Simulation summary

- PdNiGeSi (Pmn21): PBE formation energy per atom -0.4 eV atom⁻¹
- digallium pentatelluride (I4/m, no. 87): PBE formation energy per atom -0.2 eV atom⁻¹
- NbSeTe (P-6m2, no. 187), P-6m2 atomic arrangement with 35% mixed pairs: PBE+D3(BJ) formation energy per atom -0.6 eV atom⁻¹
- PbCd2SeTe2 (Cm): PBEsol formation energy per atom -0.3 eV atom⁻¹
- SrMgBr4 (P4/mmm): PET-MAD-S 1.6 (machine-learned potential) formation energy per atom -2.0 eV atom⁻¹
- CuMo₉NiPt (P4mm, no. 99): LDA (remark: doubtful: it includes the strain energy of another functional's geometry) formation energy per atom 0.1 eV atom⁻¹
- Al₃InN₄ (Pm-3m, no. 221): LDA (remark: doubtful: it includes the strain energy of another functional's geometry) formation energy per atom -1.0 eV atom⁻¹
- CSi3 (R3m): PBE formation energy per atom 0.3 eV atom⁻¹
- AuCuIn (P3m1): MACE-MPA-0 (machine-learned potential) formation energy per atom 0.0 eV atom⁻¹
- AlLaO₆SnTi (F-43m, no. 216): SCAN formation energy per atom -3.1 eV atom⁻¹
- GeMoTi (R3m, no. 160): SevenNet-0 (machine-learned potential) formation energy per atom -0.1 eV atom⁻¹
- C₈Ta₃Ti₄V (C2/m, no. 12): PBE formation energy per atom -0.8 eV atom⁻¹
- Mg7MnAs4 (P-42m): PBE formation energy per atom -0.2 eV atom⁻¹
- Co₅GePdSi₅ (Pmm2, no. 25): PBEsol formation energy per atom -0.4 eV atom⁻¹
- AuInSb₂ (P-4m2, no. 115): PBE (remark: doubtful: it includes the strain energy of another functional's geometry) formation energy per atom 0.1 eV atom⁻¹
- sodium disulfide (P6₃/mmc, no. 194): SevenNet-l3i5 (machine-learned potential) formation energy per atom -0.3 eV atom⁻¹; vs observed: Na2S2 (P-62m): formation enthalpy -397 kJ/mol, or -1.029 eV/atom (298 K)
- GaO₃Sc (Cm, no. 8): r2SCAN+D3(BJ) formation energy per atom -2.9 eV atom⁻¹
- GaO₃Y (P3m1, no. 156): RPBE (remark: doubtful: it relaxed to a cell whose proportions differ from the given one's by over 8%) formation energy per atom -2.4 eV atom⁻¹
- VPtSi (F-43m): PBE formation energy per atom -0.4 eV atom⁻¹
- Ga₃P₂Sb (P3m1, no. 156): PET-OMAD-S (machine-learned potential) formation energy per atom -0.2 eV atom⁻¹
- Ge2SbInTe5 (P3m1): rVV10 formation energy per atom -0.1 eV atom⁻¹
- cubic HfO2 (Fm-3m): PBE formation energy per atom -3.5 eV atom⁻¹; vs observed: HfO2 (phase not stated): formation enthalpy -271 kcal/mol (298 K)
- Bi₂Ge₂STe₄ (Cm, no. 8): PBEsol formation energy per atom -0.1 eV atom⁻¹
- Cr₄K₂O₉ (P4₂/m, no. 84): PBE+U formation energy per atom -1.9 eV atom⁻¹